{"formula": "La4Zn3As8", "sg": "P-42m", "xc": "r2SCAN+rVV10", "net magnetic moment [μB/atom]": 0.00}
{"formula": "trigonal RbZnAlP2 (rubidium zinc aluminum phosphide)", "sg": "No. 156", "xc": "DFT (r2SCAN)", "net magnetic moment [μB/atom]": 0.00}
{"formula": "monoclinic Li2NiCrO4 (lithium nickel chromium oxide)", "sg": "No. 10", "xc": "r2SCAN+U", "net magnetic moment [μB/atom]": 0.50}
{"formula": "tetragonal O5SiSr3", "sg": "No. 130", "xc": "DFT (r2SCAN)", "net magnetic moment [μB/atom]": 0.00}
{"formula": "rhombohedral KPtCd4As2 (potassium platinum cadmium arsenide)", "sg": "No. 166", "xc": "DFT (r2SCAN)", "net magnetic moment [μB/atom]": 0.00}
{"formula": "tetragonal BaMg2PdPt intermetallic", "sg": "No. 107", "xc": "DFT (LDA)", "net magnetic moment [μB/atom]": 0.00}
{"formula": "rhombohedral BaPb3S4 (barium lead sulfide)", "sg": "No. 160", "xc": "r2SCAN+rVV10", "net magnetic moment [μB/atom]": 0.00}
{"formula": "triclinic Cs2Li2TiO4 (cesium lithium titanium oxide)", "sg": "No. 2", "xc": "hybrid DFT (HSE06)", "net magnetic moment [μB/atom]": 0.00}
{"formula": "trigonal ClGaSb", "sg": "No. 164", "xc": "r2SCAN+rVV10", "net magnetic moment [μB/atom]": 0.00}
{"formula": "hexagonal HfZr5 intermetallic", "sg": "No. 189", "xc": "DFT (r2SCAN)", "net magnetic moment [μB/atom]": 0.00}
{"formula": "tetragonal BaAl2Si2 (barium aluminum silicide)", "sg": "No. 139", "xc": "DFT-PBEsol", "net magnetic moment [μB/atom]": 0.00}
{"formula": "Ca3SbAs", "sg": "R-3", "xc": "DFT (r2SCAN)", "net magnetic moment [μB/atom]": 0.00}
{"formula": "rhombohedral TlPm2I2 (thallium promethium iodide)", "sg": "No. 166", "xc": "rev-vdW-DF2", "remark": "4f moments left out", "net magnetic moment [μB/atom]": 0.00}
{"formula": "tetragonal SrCaSi (strontium calcium silicide)", "sg": "No. 129", "xc": "DFT (r2SCAN)", "net magnetic moment [μB/atom]": 0.00}
{"formula": "rhombohedral Li4Pt3Si (lithium platinum silicide)", "sg": "No. 155", "xc": "r2SCAN+rVV10", "net magnetic moment [μB/atom]": 0.00}
{"formula": "tetragonal NaAlGe (sodium aluminum germanide)", "sg": "No. 129", "xc": "DFT (r2SCAN)", "net magnetic moment [μB/atom]": 0.00}
{"formula": "RbGa7", "sg": "R-3m", "xc": "DFT (r2SCAN)", "net magnetic moment [μB/atom]": 0.00}
{"formula": "trigonal YF3 (yttrium fluoride)", "sg": "No. 164", "xc": "DFT (r2SCAN)", "net magnetic moment [μB/atom]": 0.00}
{"formula": "alpha-AlNaO2", "sg": "No. 166", "xc": "r2SCAN+rVV10", "net magnetic moment [μB/atom]": 0.00}
{"formula": "AcTeBr", "sg": "P4/nmm", "xc": "DFT (r2SCAN)", "net magnetic moment [μB/atom]": 0.00}
{"formula": "cubic AsPPt", "sg": "No. 198", "xc": "DFT (r2SCAN)", "net magnetic moment [μB/atom]": 0.00}
{"formula": "rhombohedral MgAl2S4 (magnesium aluminum sulfide)", "sg": "No. 166", "xc": "r2SCAN+rVV10", "net magnetic moment [μB/atom]": 0.00}
{"formula": "tetragonal YbIrIn5 intermetallic", "sg": "No. 123", "xc": "DFT (r2SCAN)", "net magnetic moment [μB/atom]": 0.00}
{"formula": "tetragonal ordered NaAgBr1.5Cl0.5", "sg": "No. 123", "xc": "DFT (r2SCAN)", "net magnetic moment [μB/atom]": 0.00}